- reconstructed OH-terminated amorphous Al2O3 surface after OH-to-Br exchange at 0.9 nm⁻², recoil ejection of Br from the surface, 1.11 nm² slab at 0 K, Br launched at 6.992 eV along the outward normal from 0.55 Å below the top atom, 1 bond to substrate Al, single run: r²SCAN molecular dynamics (remark: the fragment may still share charge with the slab where its flight was stopped; a learned potential made the glass) Br restoring force (t = 13.3 fs) 1.86 eV/Å, Br restoring force (t = 26.8 fs) 1.91 eV/Å, Br restoring force (t = 40.3 fs) 1.69 eV/Å, Br restoring force (t = 56.8 fs) 1.32 eV/Å, Br restoring force (t = 73.3 fs) 1.02 eV/Å, Br restoring force (t = 92.8 fs) 0.83 eV/Å